Simulation summary

| crystal | symmetry | case | method | remark | result |
|---|---|---|---|---|---|
| monoclinic (P21/c) HfO2 with Ga on 18.8% of the cation sites and compensating vacancies on 4.69% of the O sites | - | stress-free, one quasi-random Hf26Ga6O61 cell | DFT (LDA) | not checked against measurements | E − E_Pca2_1 -70.1 meV per formula unit |
| the transition state for diffusion of O into the Ru(10-10) surface | - | 1.4 O atoms/nm², between its most stable site on the surface and that up to 2.15 Å deep | rev-vdW-DF2 | - | largest atomic displacement in the host lattice 0.52 Å; host-lattice distortion energy E_dist 2.24 eV |
| gas-phase dissociative ionization e⁻ + InMe3(SMe2) → InMe2(SMe2)⁺ + CH3 + 2 e⁻ | - | - | B2GP-PLYP-D3(BJ)//ωB97X-D3(BJ) | not checked against measurements | thermochemical onset at 0 K 7.73 eV |
| Hf0.5Zr0.5O2 (polar orthorhombic, Pca2_1) co-doped with Al on 6.25% and Gd on 6.25% of cation sites, with charge-compensating vacancies on 3.12% of the O sublattice | - | no applied stress, one SQS realization with cell contents Hf14Zr14Al2Gd2O62 | r²SCAN+rVV10 | - | density 7.948 g/cm3; effective IR-active phonon frequency 258 1/cm |
| β-Si3N4 | #176 | Mg-O pair (Mg(Si)–O(N)), charge +1, spin 1, on the N site with 3 Si at a mean 1.74 Å, about C1 symmetry, nucleus: Si with 4 N at 1.71 to 1.74 Å, 1.74 Å from the atom with the most spin | PBEsol on HSE06 geometries | the isotropic part lacks core polarization | ²⁹Si isotropic hyperfine coupling constant 10.7 MHz; b(²⁹Si) (A∥ = a + 2b) -0.13 MHz |
| clean TiN(100) | - | bis(ethylcyclopentadienyl)ruthenium adsorbed on a full inhibitor layer of pyridine (bound by pyridine → C5H4N* + ½ H2; 4.5 per nm²), less one molecule per cell,, simulation cell cross-section 1.78 nm² | r²SCAN+rVV10 | its electronic state is in doubt | minimum interatomic distance between H of the adsorbed molecule and C of the inhibitor layer 2.65 Å; vertical distance of the precursor's Ru above the undisturbed layer's highest heavy atom 3.2 Å; Bader charge of the adsorbate 0.01 e |
| two-atom system of uncharged Na and Ti in free space | - | unrestricted formalism, lowest electronic state obtained | scalar-relativistic r²SCAN | - | net number of unpaired electrons at 0.4 Å 1; net number of unpaired electrons at 0.45 Å 1; net number of unpaired electrons at 0.5 Å 1; net number of unpaired electrons at 0.6 Å 1; net number of unpaired electrons at 0.7 Å 1; net number of unpaired electrons at 0.8 Å 1 |
| a-SiO2 with OH coverage of 4.1 nm⁻² | - | C atom (in C12H33HfN4; bonded to 2 H, N and C; C-N 1.48 Å, C-C 1.52 Å) of reacted Hf(NEtMe)4 (turned into C12H33HfN4 (with H from the slab, on O)), surface coverage 0.69 nm⁻² | r²SCAN ΔSCF on r²SCAN+rVV10 geometries | not checked against measurements; one small patch, and a learned potential made the glass; the surface is metastable, as it has a lower form; other products may be lower | EB(C 1s) − EB(C 1s of C bonded to 2 H, N and C in gas-phase Hf(NEtMe)4) 0.03 eV; initial-state part of the C 1s shift (relative to C bonded to 2 H, N and C in gaseous Hf(NEtMe)4) 0.60 eV; final-state (screening) part of the C 1s shift (relative to C bonded to 2 H, N and C in gaseous Hf(NEtMe)4) -0.57 eV |
| 4H-SiC | #186 | Si vacancy (V(Si)), at the k site of Si, total magnetic moment 2 μ_B for q = -2 and 1 μ_B for q = -3 | DFT-r2SCAN | - | generalized coordinate change ΔQ, charge states -2/-3 0.64 amu^½ Å; largest atomic displacement between the -2 and -3 charge states 0.06 Å |
| the reaction Al(acac)* → Al* + acac* on Al-terminated RuAl(100) | - | acac: acetylacetonate | harmonic transition-state theory on optB88-vdW//rev-vdW-DF2 | the same calculation in rev-vdW-DF2 missed its lab check on barriers | log10 of the forward rate coefficient in s⁻¹ at 200 °C 0.6; log10 of the forward rate coefficient in s⁻¹ at 300 °C 3.1; log10 of the forward rate coefficient in s⁻¹ at 400 °C 4.8; log10 of the backward rate constant in site⁻¹ s⁻¹ at 300 °C and unit coverages 11.6 |
| Mo | Im-3m | Al-N pair (Al on Mo's site and interstitial N), 108-site supercell | PBEsol on rescaled r²SCAN geometries | not checked against measurements; the interaction reaches far, so further shells and periodic images may matter | binding energy Eb in the most energetically favorable arrangement identified (positive values indicate attraction) 0.641 eV |
| O-vacancy complex with 2 N in place of 2 neighboring O, near the interface between amorphous Al2O3 and the amorphous InGa3Zn2O8 beneath it | - | 0.3 Å from interface 1 on the amorphous InGa3Zn2O8 side | DFT-r2SCAN | one site in one model; the defect moves or rebonds away from this site; includes a wider rearrangement of the stack; the same calculation in HSE06 missed its lab check | (+4/+3) charge transition level above the VBM of amorphous InGa3Zn2O8 0.87 eV |
| AlN | - | Ir substitutional on Al (Ir(Al)) | DFT-HSE06 | - | zero-phonon line for hole capture in charge state -1 3.19 eV; relaxation energy for hole capture in charge state -1 0.87 eV; mean phonon energy ħω for hole capture at q = -1 66 meV; classical barrier for nonradiative hole capture in charge state -1 1.55 eV; peak emission energy Eem for hole capture at charge -1 (if radiative) 2.32 eV; emission linewidth at room temperature for hole capture by the -1 charge state 0.61 eV |
| clean (001) face of HfO2 in the monoclinic phase | - | surface O atom (bonded to 2 Hf, and to Mo of the adsorbate; 0.1 Å above the adsorbate-free surface's top heavy atom) beside reacted MoO2Cl2 (split into ClMoO2 (on Hf and O) and Cl (on Hf)), surface coverage 0.95 nm⁻² | r²SCAN+rVV10 | the surface is metastable, as it has a lower form; other products may be lower | shortest O–Hf bond length 2.15 Å; max. O-Hf bond distance 2.18 Å; r(O_surf–Mo_ads) 1.90 Å |
| O on an outer site of N in free-standing monolayer WSi2N4 | - | - | DFT-HSE06 | such sites, shapes and spins missed their lab check | total spin moment, charge state -1 0.0 μ_B; distance from O to the nearest Si atom, charge state q = -1 1.61 Å; atomic charge of O by Bader partitioning, total charge -1 -1.67 e |
| gas-phase dissociative ionization e⁻ + Zn(NEtMe)2 → Zn(NEtMe)⁺ + NEtMe + 2 e⁻ | - | - | r²SCAN-D4//ωB97X-D3(BJ) | not checked against measurements | thermochemical onset at 0 K 9.89 eV |
| amorphous InGaZnO4 with a low mass density of 5.24 g cm⁻³ | - | In atom (bonded to 6 O; 3.61 Å from the defect) at interstitial H (charge -1; as a hydroxyl; nearest metals Ga at 2.3 Å, Zn at 2.6 Å, Ga at 2.7 Å, Ga at 3.0 Å and In at 3.6 Å) | HSE06 on r²SCAN geometries | such values missed their lab check, which had only other elements; a learned potential made the glass; metals trap two of the electrons, and in HSE06 such forms are almost never as stable as charge +1 | ¹¹⁵In NMR quadrupolar coupling parameter C_Q -197 MHz |
| amorphous In-Ga-Zn oxide (In:Ga:Zn = 4:2:3) | - | O atom (bonded to 1 In and 2 Ga; 2.52 Å from the defect) at an O vacancy holding two H (charge 0; as two H on metals; the missing O was bonded to 2 In and 2 Ga; nearest metals Ga at 1.7 Å, Ga at 2.2 Å, In at 2.4 Å, In at 2.4 Å and Zn at 3.6 Å) | DFT-r2SCAN | such values missed their lab check; a learned potential made the glass; the sign means little, as η is near 1 | ¹⁷O quadrupole coupling C_Q (eQV_zz/h) 4.28 MHz; asymmetry parameter of the nuclear quadrupole interaction 0.93 |
| cubic rocksalt (B1) Al0.75Sc0.25N with 12.5% gadolinium substitution on the cation sublattice | - | no applied stress, one SQS realization with cell contents Al30Sc12Gd6N48 | HSE06 on r²SCAN+rVV10 geometries | this method missed its lab check; 4f levels left out | calculated band gap (counting any defect levels) 2.0 eV |
| rutile SnO2 | - | oxygen–tin divacancy (V(O)–V(Sn)), charge -1, spin 1/2, about C1 symmetry, nucleus: O with 3 Sn at 2.07 to 2.08 Å, 2.63 Å from the atom with the most spin | PBEsol on HSE06 geometries | - | isotropic part of the ¹⁷O hyperfine tensor -7.84 MHz; anisotropic part b of the ¹⁷O hyperfine interaction (A∥ = a_iso + 2b) -16.5 MHz; electric quadrupole interaction constant eQV_zz/h of O-17 4.97 MHz; site spin magnetisation (Voronoi-cell integration) 0.101 electrons |
| amorphous Al2O3 film on amorphous InGaZn4O7 | - | Zn atom (bonded to 4 O at 1.94 to 2.05 Å; 2.8 Å into the amorphous InGaZn4O7 from the interface) in a stack | r²SCAN ΔSCF on HSE06 geometries | atoms' shifts narrowly missed their lab check; one small model of the interface | ΔBE(Zn 2p) vs. the amorphous InGaZn4O7 interior mean 0.46 eV |
| interstitial O in a stack of amorphous Al2O3 between Pt(111) electrodes | - | 3.9 Å inside the electrode from interface 1, 9.9×10¹³ per cm² | LAK | one site in one model; includes a wider rearrangement of the stack; another form of the defect shifts it differently; run without spin; only its sign was checked against measurements | change in n-type Schottky barrier height, ΔSBH_n (positive with rising EWF) 0.12 eV |
| elementary step TiCl2(ads) + H(ads) → TiCl(ads) + HCl(ads) on the Al-terminated (110) surface of Al3Ti | - | - | optB88-vdW//rev-vdW-DF2 | the same calculation in rev-vdW-DF2 missed its lab check | reaction barrier referenced to the separately adsorbed reactants 2.03 eV |
| the gas-phase reaction [ZnMe(SMe)]2 → 2 ZnMe(SMe) | - | - | a collision-limit estimate on ωB97M-V//PBE0-D3(BJ) | not checked against measurements | common logarithm of an upper bound on the high-pressure-limit rate constant in s⁻¹ at 200 °C 7.9; common logarithm of an upper bound on the high-pressure-limit rate constant in s⁻¹ at 300 °C 9.9; common logarithm of an upper bound on the high-pressure-limit rate constant in s⁻¹ at 400 °C 11.2 |